HSE06 hybrid DFT predicts that CuLiRbP [P2_1/m] has a Li-site bond length averaged over the 7 nearest neighbours of 2.736 Å.
DFT (PBEsol) predicts that Sn2Li2Te3 [P2_1/c] has a Li-site bond length averaged over the 7 nearest neighbours of 3.011 Å.